alpha-TeO2 in P41212, no. 92, H on the O site (H_O), 1-in-16 replacement by DFT (r2SCAN) (remark: doubtful) => highest spin moment of any atom 0.128 μ_B
(11-20) double perovskite La2FeCoO6 surface in R-3, no. 148, 10.9-Å-thick slab by AM05 => highest spin moment of any atom 3.404 μ_B
Ba2NiF6, slab model of the (0001) surface, slab thickness of about 9 Å, indexed in the ordered cell, Ba atoms nearest the surface replaced with Sr by DFT-PBEsol => highest spin moment of any atom 1.661 μ_B
(11-20) KTbS2 surface in R-3m, no. 166, 8.0-Å-thick slab by hybrid DFT (HSE06) => highest spin moment of any atom 5.910 μ_B
RbAgSiF6 in P312, no. 149, neutral O interstitial (O_i), periodic cell with 27 atoms by DFT (r2SCAN) (remark: doubtful) => highest spin moment of any atom 0.924 μ_B
MgTiO3 in P-1, no. 2, neutral Ti monovacancy (V_Ti), periodic cell with 30 atoms by DFT-PBEsol (remark: doubtful) => highest spin moment of any atom 1.098 μ_B
Mg3MnN3 in P-3, no. 147 by PBEsol+SOC => highest spin moment of any atom 1.656 μ_B, magnitude of the largest atomic orbital magnetic moment 0.000 μ_B
IrCo5Ni4 in P3m1, no. 156 by DFT-PBEsol => highest spin moment of any atom 1.703 μ_B